Simulation summary

Task: estimate the r2SCAN meta-GGA result for Pt2Mo-type MoNi2 (remark: without LO-TO splitting).
Answer: highest zone-center phonon 258 cm⁻¹